Crystal, Space group, Case, Functional, Result
InHgMoF6, P312, same cell size and shape as MoZnInF6, r2SCAN meta-GGA, lowest ω_opt(Γ) (< 0 if imaginary) -51.16 cm-1
Mg2SrP2, P-3m1, -, r2SCAN meta-GGA, "lowest ω_opt(Γ) (< 0 if imaginary) 129.7 cm-1; directionally averaged lattice thermal conductivity κL at room temperature 7.650 W/m·K; in-plane (⊥ c) lattice thermal conductivity at room temperature 8.230 W/m·K; c-axis phonon thermal conductivity κph at room temperature 6.488 W/m·K; isotopically pure lattice thermal conductivity κ_pure at room temperature, averaged over x, y and z 7.762 W/m·K"
cobalt distannide, Fm-3m, biaxially strained by -1% in the (001) plane, r2SCAN meta-GGA, lowest ω_opt(Γ) (< 0 if imaginary) 143.8 cm-1
Sn3Ag2Ba, P6/mmm, -, r2SCAN meta-GGA, lowest ω_opt(Γ) (< 0 if imaginary) 29.92 cm-1
Al8PAs5Sb2, R3m, -, DFT (PBEsol), lowest ω_opt(Γ) (< 0 if imaginary) 32.19 cm-1
Hf4N, Pm-3m, uniaxial [001] strain of -2.25%, HSE03, lowest ω_opt(Γ) (< 0 if imaginary) 90.32 cm-1
Nb2V, P-3m1, -, PET-OMat-S (machine-learned potential), lowest ω_opt(Γ) (< 0 if imaginary) 139.3 cm-1
Ti2TaScP2, I4mm, -, PET-MAD-S 1.6 (machine-learned potential), lowest ω_opt(Γ) (< 0 if imaginary) 131.5 cm-1